{"compound": "InGa5As3Sb3", "space_group": "Pmm2", "system": "neutral arsenic vacancy defect (site 3 of 3), 24-atom supercell, elemental reference states", "method": "DFT (r2SCAN)", "formation energy [eV]": 3.3}
{"compound": "Ti3VO6", "space_group": "Pm", "system": "neutral titanium vacancy defect (site 2 of 3), 30-atom supercell, elemental reference states", "method": "DFT-PBEsol", "remark": "doubtful", "formation energy [eV]": 2.2}
{"compound": "Ti3InS6", "space_group": "R-3", "system": "neutral titanium vacancy defect (site 1 of 2), 40-atom supercell, elemental reference states", "method": "r²SCAN+D3(BJ)", "remark": "doubtful: it relaxed to a cell whose proportions differ from the given one's by over 8%", "formation energy [eV]": 4.6}
{"compound": "ScZr2Zn3", "space_group": "P4/mmm", "system": "neutral zirconium vacancy defect, 24-atom supercell, elemental reference states", "method": "r²SCAN+rVV10", "formation energy [eV]": 2.4}
{"compound": "Mg2Cu3Zn", "space_group": "P63/mmc", "system": "neutral antisite zinc on the copper sublattice, 36-atom supercell, elemental reference states", "method": "SG4", "remark": "doubtful: it includes the strain energy of another functional's geometry", "formation energy [eV]": -0.2}
{"compound": "Tl3FeCl5", "space_group": "Fmmm", "system": "neutral thallium vacancy defect (9-fold site), 36-atom supercell, elemental reference states", "method": "DFT (LDA)", "remark": "doubtful: it includes the strain energy of another functional's geometry", "formation energy [eV]": 0.9}
{"compound": "LuTaN2O", "space_group": "Pmc21", "system": "neutral nitrogen vacancy defect (site 1 of 3), 40-atom supercell, elemental reference states", "method": "DFT (r2SCAN)", "formation energy [eV]": 3.7}
{"compound": "Ta3Nb2TiC6", "space_group": "P1", "system": "neutral niobium vacancy defect (site 1 of 2), 24-atom supercell, elemental reference states", "method": "SevenNet-l3i5 (machine-learned potential)", "formation energy [eV]": 4.7}
{"compound": "BaSrZn2", "space_group": "R3m", "system": "neutral zinc interstitial, 28-atom supercell, elemental reference states", "method": "DFT-PBEsol", "formation energy [eV]": 0.1}
{"compound": "Ta2AgAl3", "space_group": "P63/mmc", "system": "neutral Al-on-Ag antisite, 36-atom cell, from the pure elements", "method": "hybrid DFT (HSE06)", "remark": "doubtful: it includes the strain energy of another functional's geometry", "formation energy [eV]": -0.2}
{"compound": "Sn3Pt2S8Se2", "space_group": "P3m1", "system": "neutral sulfur vacancy defect (site 4 of 8), 60-atom supercell, elemental reference states", "method": "r²SCAN+D3(BJ)", "formation energy [eV]": 2.5}
{"compound": "CuZn15", "space_group": "P-6m2", "system": "neutral zinc vacancy defect (site 3 of 5), Zn-rich limit, 48-atom supercell", "method": "SOGGA", "remark": "doubtful: it includes the strain energy of another functional's geometry", "formation energy [eV]": 0.4}
{"compound": "YScIn2N4", "space_group": "Cmmm", "system": "neutral yttrium vacancy defect, 32-atom supercell, elemental reference states", "method": "r²SCAN+D3(BJ)-ATM", "formation energy [eV]": 9.4}
{"compound": "NiCuAl3", "space_group": "P3m1", "system": "neutral antisite copper on the aluminum sublattice (next to 6 Al, 3 Cu and 3 Ni), 30-atom supercell, elemental reference states", "method": "SCAN+rVV10", "remark": "doubtful: it includes the strain energy of another functional's geometry", "formation energy [eV]": 0.8}
{"compound": "cubic perovskite CsCdCl3", "system": "neutral cadmium vacancy defect, 40-atom supercell, elemental reference states", "method": "MACE-MPA-0 (machine-learned potential)", "formation energy [eV]": 4.1}
{"compound": "In5Al3Sb8", "space_group": "Pm", "system": "neutral Sb vacancy (site 8 of 8), 32-atom cell, from the pure elements", "method": "MS-PBEl", "remark": "doubtful: it includes the strain energy of another functional's geometry", "formation energy [eV]": 2.2}